Within r²SCAN, In4GaAsP4 (R3m) is found to have an average volume per atom of 25.2 Å³/atom.

Within SCAN+rVV10, PbS2 (I4/mcm) is found to have a calculated band gap of 0.18 eV.

Within SCAN+rVV10, TaRhNi (P63/mmc) is found to have an average volume per atom of 13.5 Å³/atom.

Within PBEsol+D3, BaAu2SiSe4 (I222) is found to have a conduction-band effective mass of 0.26 m_e.

NbV2Fe3Ir3Ni3 (P-1) was studied in PBEsol (remark: doubtful), where its K0 equals 254 GPa.

InGa2N2As (P3m1) (+2.4% equibiaxial strain in (10-10)) was studied in HSE06, where its calculated band gap equals 0.00 eV.

Within PET-OMat-S (machine-learned potential), Y2PdAg (P4/mmm) (+2% equibiaxial strain in (110)) is found to have an average volume per atom of 23.4 Å³/atom.

Within PET-OMAD-S (machine-learned potential), CaMg2NSb (P4/mmm) is found to have an elastic constant C44 of 54.14 GPa, a Poisson's ratio (Hill) of 0.181, a vL (polycrystal) of 6.048 km/s, a speed of sound (shear waves, polycrystal) of 3.773 km/s and a ΘD (elastic) of 470.0 K.